DFT results

## MnGa2O4 (C2/m), (110) face, 14.3 Å thick
LDA results
remark: not the ground state
electron affinity: 4.5 eV

## Bi2Se2Te (Immm), (100) surface, 12.7 Å film
LDA results
electron affinity: 4.6 eV

## ZrSnS3Se (Cm), nanosheet, 1 layer thick
LDA results
remark: doubtful: the smearing may have much effect on the result
electron affinity: 6.4 eV

## In2SiS2Se (P-1), nanosheet, 1 layer thick
r²SCAN+rVV10 results
electron affinity: 2.9 eV

## Cs5CuSb2 (R-3m), (11-20) face, 9.5 Å thick
HSE06 results
electron affinity: 1.8 eV

## Li2BaGeO4 (I-42m), (100) face, 13.4 Å thick
r²SCAN results
electron affinity: 2.5 eV

## NaCuF3 (Pnma), (001) face, 10.7 Å thick
r²SCAN results
electron affinity: 5.5 eV

## α-cristobalite SiO2 (P41212), (001) surface, 5.3 Å film
HSE06 results
electron affinity: 3.8 eV
expt.: SiO2 (amorphous): electron affinity 0.9 eV (298 K)

## WMo2S5Te (Cm), nanosheet, 3-layer stack
PBEsol results
remark: doubtful
electron affinity: 3.7 eV

## Cs2RbI3 (Immm), (100) face, 10.6 Å thick
r²SCAN results
electron affinity: 1.3 eV

## Na2TiO3, (001) film, about 8 Å thick, with K for the outermost Na
r²SCAN results
electron affinity: 0.5 eV

## TbH2O2Cl (P21/m), (010) face, 3.6 Å thick
PBEsol results
remark: not the ground state; doubtful: the cells may differ in a second way, such as a distortion that only some of them made, so their differences needn't come from the stated change
electron affinity: 4.1 eV

## Na2ZrSe3 (C2/m), (010) face, 12.0 Å thick
mBEEF results
electron affinity: 4.7 eV

## MgBiS2Br, thin (100)-oriented layer, about 13 Å thick, orientation given in the ordered crystal's axes, with lanthanum in place of the outermost bismuth
PBEsol results
electron affinity: 2.2 eV

## WMoS4 (Cm), nanosheet, 2-layer stack
MVS results
remark: doubtful
electron affinity: 4.4 eV

## InAlO3, thin (100)-oriented layer, about 10 Å thick, orientation given in the ordered crystal's axes, with selenium in place of the outermost oxygen
MS-PBEl results
electron affinity: 4.4 eV